Computed values

crystal  space group  case  functional  defect formation enthalpy ΔH_f [eV]
cesium scandium cadmium chloride (CsScCdCl6)  P312  neutral chlorine vacancy, 27-atom host supercell, chemical potentials taken from the elemental phases  DFT-PBEsol  3.62
intermetallic RhPt5Zn6  P2/m  neutral platinum vacancy (next to 4 Pt and 8 Zn), 24-atom host supercell, chemical potentials taken from the elemental phases  PET-OMAD-S (machine-learned potential)  1.39